First-principles data

Crystal	Symmetry	Theory	Volume [Å³/atom]
PbSn$_{3}$O$_{8}$	Cmmm	optB88-vdW	13
Y$_{2}$CrMnO$_{6}$	P$\bar{6}$m2	GGA-PBE	13